zeolitic SiO2 (IZA code LAU) with CH2 at 0 bridging sites was studied in the DFT code (rVV10), where its bulk modulus B (isotropic strain) equals 37.7 GPa, its static dielectric constant equals 3.37 and its E_bind(H2O) equals 35.0 kJ/mol. GaAs, doped with 10^20.58 cm⁻³ Be, grown at 900 °C with anion share 0.6 was studied in r²SCAN (remark: in holes, at the solubility limit), where its log10 doping limit (cm⁻³) equals 20.77.